Computed values

compound  symmetry  theory  clamped-ion dielectric permittivity ε(∞)  ionic permittivity  refr. index  birefringence Δn  R (below Eg)  electronic dipole polarizability [Å³ per formula unit]
InRh5S8  F-43m, no. 216  PBEsol+U  16.1  1.00  4.02  0.000  0.362  49.9